Within r2SCAN shifted to the HSE06 gap, monoclinic neodymium thulium sulfide NdTm3S6 (space group P21/m) is found to have a refractive index at long wavelengths of 2.50, an electronic permittivity of 6.23, a refractive index at 589 nm of 2.66, a birefringence at long wavelengths of 0.023, a birefringence at 589 nm of 0.035 and an onset of direct absorption at 1 per μm of 2.48 eV.
CsKPtF6 (space group P-31c) was studied in r²SCAN, where its nearest neighbours (Pt–F) equals 1.95 Å, its nearest neighbours (K–F) equals 2.65 Å and its nearest neighbours (Cs–F) equals 2.99 Å.
Within r²SCAN, cubic rubidium iridium hydride Rb3IrH6 (space group Fm-3m) is found to have an elastic constant (C11) of 53.7 GPa, an elastic constant (C12) of 13.0 GPa and an elastic constant (C44) of 13.4 GPa.
tetragonal CoNi2Rh9 intermetallic (space group P4/mmm) was studied in r²SCAN, where its mean Bader charge (Co) equals 0.51 e, its mean Bader charge (Ni) equals 0.27 e and its mean Bader charge (Rh) equals -0.12 e.
Within HSE, monoclinic calcium manganese iridium oxide Ca2MnIrO6 (space group P21/m) is found to have a theoretical band gap of 1.18 eV.
L21 HfInPd2 was studied in r²SCAN, where its permittivity at 633 nm (ε1) equals -3.2 and its permittivity at 633 nm (ε2) equals 7.7.
monoclinic calcium zinc iridium oxide Ca2ZnIrO6 (space group C2/m) was studied in r²SCAN, where its elastic constant (C46) equals -2.1 GPa.
Within r2SCAN+rVV10, the 193Ir Mössbauer parameters of monoclinic silver iridium bromide AgIrBr4 (space group C2/m) is found to have an isomer shift against Ir metal (Ir) of -1.72 mm/s.
tetragonal Fe2Ni9Au intermetallic (space group P4/mmm) was studied in r²SCAN, where its sizes of spin moments (with spin-orbit coupling, Fe) equals 3.13 μB and its net spin moment (with spin-orbit coupling) equals 12.10 μB per formula unit.
SrSn2Se3 (space group P-3m1) was studied in r2SCAN+rVV10, where its electron density of states mass equals 0.22 m_e, its effective density of conduction states at 300 K equals 2.6e+18 per cm³, its distance to the next conduction band equals 1.05 eV, its hole mass equals 0.24 m_e, its hole density of states mass equals 0.22 m_e and its effective density of valence states at 300 K equals 2.6e+18 per cm³.
Within HSE, monoclinic cesium praseodymium yttrium selenide Cs3PrY2Se6 (space group C2/m) (remark: 4f levels left out) is found to have a theoretical band gap of 2.61 eV.
Within r²SCAN, Na2BiPaO6 (space group R3) is found to have a volume of 14.0 Å³ per atom.